Calculated properties

GaZn2Ba6 (Fmmm)
functional: DFT (r2SCAN)
field gradient Vzz at Ga: -0.20 10²¹ V/m²
asymmetry η of the gradient at Ga: 0.54
quadrupole resonance frequency of ⁶⁹Ga: 0.44 MHz
quadrupole coupling of ⁶⁹Ga: 0.84 MHz

GaCs6Sb3 (P63/mmc)
functional: DFT (r2SCAN)
field gradient Vzz at Ga: 13.37 10²¹ V/m²
asymmetry η of the gradient at Ga: 0.00
quadrupole resonance frequency of ⁶⁹Ga: 27.64 MHz
quadrupole coupling of ⁶⁹Ga: 55.28 MHz